| Formula | Symmetry | Case | Method | Remark | Result |
|---|---|---|---|---|---|
| Cu3AsS4 | P-43m | Sc on the As site, 1 in 4 | mBEEF | - | DOS near EF (about ±0.4 eV) 0.467 states/eV per atom |
| Bi2Te3-type In2Te3 | - | Ta on the In site, 25% Ta | HSE06 | - | DOS near EF (about ±0.4 eV) 0.389 states/eV per atom |
| Ba4CaAl5Sn | P-6m2 | - | HSE06 | doubtful | DOS near EF (about ±0.4 eV) 0.245 states/eV per atom |
| TaMoNiAl | F-43m | Re on the Mo site, 12.5% Re | r²SCAN | doubtful: the average over energy may be far from the value at the Fermi level itself, and can even change the other way | DOS near EF (about ±0.4 eV) 0.483 states/eV per atom |
| ZrTiS2Se2 | P2/m | - | vdW-DF-cx | - | DOS near EF (about ±0.4 eV) 0.222 states/eV per atom |
| Ca3Cu4Si2 | C2/m | - | vdW-DF3-opt2 | - | DOS near EF (about ±0.4 eV) 0.462 states/eV per atom |
| CaPtGe | P2_1/c | Al on the Ge site, 12.5% Al | HSE06 | doubtful: the average over energy may be far from the value at the Fermi level itself, and can even change the other way | DOS near EF (about ±0.4 eV) 0.208 states/eV per atom |
| T′-La4Ni3O8 | - | Zn on the Ni site (site 1 of 2), 1 in 6 | GGA-PBEsol | - | DOS near EF (about ±0.4 eV) 0.209 states/eV per atom; spin polarization near the Fermi level -12.75 %; M_tot per cell 1.718 μ_B; largest single-site spin moment (m_max) 0.481 μ_B |
| TiRh5Zn2 | I4/mmm | - | HSE12s | - | DOS near EF (about ±0.4 eV) 0.385 states/eV per atom |
| Nb3Se4 | P6_3/m | - | HSEsol | - | DOS near EF (about ±0.4 eV) 0.272 states/eV per atom |
| Pt2PdF9 | P321 | neutral F vacancy (next to 2 Pt), 36-atom cell | optB88-vdW | doubtful: a missing or small moment may come from starting with too little spin, or none | DOS near EF (about ±0.4 eV) 0.413 states/eV per atom |
| ZrIrGa5 | P4/mmm | V substituting for Zr, 1 in 4 | GGA-PBEsol | - | DOS near EF (about ±0.4 eV) 0.454 states/eV per atom; spin polarization near the Fermi level 14.67 %; M_tot per cell 1.829 μ_B; largest single-site spin moment (m_max) 1.669 μ_B |
| Ir2NiO6 | P4_2/mnm | - | optB88-vdW | - | DOS near EF (about ±0.4 eV) 0.574 states/eV per atom; spin polarization near the Fermi level 17.73 %; largest single-site spin moment (m_max) 0.970 μ_B |
| TaW3S2Se6 | Pm | As on the Se site (site 5 of 6), 1 in 12 | TASK | - | DOS near EF (about ±0.4 eV) 0.337 states/eV per atom |
| Zr4AuGa | P4/mcc | neutral Au self-interstitial, 24-atom cell | r²SCAN | - | DOS near EF (about ±0.4 eV) 0.957 states/eV per atom |
| La3GdCd12 | P-6m2 | - | HISS | - | DOS near EF (about ±0.4 eV) 0.489 states/eV per atom; spin polarization near the Fermi level -2.63 %; largest single-site spin moment (m_max) 7.277 μ_B |